Calculations on CuSc₅Se₄ (space group I4/m) with r2SCAN yield a mass density of 4.98 g/cc, an energy relative to competing phases of 28 meV/atom, a cohesive energy E_c of 4.90 eV atom⁻¹ and a total DOS at the Fermi energy of 0.30 per eV per atom.

Calculations on Y2Zn2Ga3 (space group Cmcm) with r2SCAN yield a magnetic moment of 0.0 μB per atom.

Calculations on the (001) face of La₄Sb₂O (space group I4/mmm) with r2SCAN yield a r2SCAN energy change on adsorption of NH₃ without dissociation of -0.85 eV.

With r2SCAN, we obtain for Ti₃MnCo₄ (space group R3̄m) (remark: 64% if the elements aren't told apart) a Wulff area ratio A_{hkl}/A_total for the dominant form of 35 %.